ordered Hf$_{0.5}$Zr$_{0.5}$C (P4/mmm), uniaxial [100] strain of -4.5%, laterally clamped
functional: DFT (LDA)
density of electronic states g(E) within roughly 0.2 eV on either side of the Fermi level: 0.137 states/eV per atom
E$_{strain}$: 42.47 meV/atom
uniaxial stress (tension positive): -25.45 GPa

ordered Ti$_{0.5}$Hf$_{0.5}$WSi$_{2}$ (Pmm2)
functional: DFT-PBE
remark: doubtful: it includes the strain energy of another functional's geometry
ΔH$_{f}$: -0.22 eV per atom

zinc blende ZnSe (F-43m), ε$_{biax}$ = +3% in the (001) plane, all other strains zero
functional: DFT-PBE
E$_{strain}$: 18.22 meV/atom
direction-averaged in-plane stress σ$_{ip}$ (positive for tension): 3.338 GPa

CeGeO4 (I41/a)
functional: rSCAN
computed E$_{g}$: 1.92 eV